Calculated properties

Ca$_{3}$GaAlSn$_{2}$ (space group Imm2) | r²SCAN | interband ε$_{2}$ at 0.5 eV: 5.1 | interband ε$_{2}$ at 0.75 eV: 5.8 | interband ε$_{2}$ at 1 eV: 10 | interband ε$_{2}$ at 1.25 eV: 12 | interband ε$_{2}$ at 1.5 eV: 10 | interband ε$_{2}$ at 2 eV: 19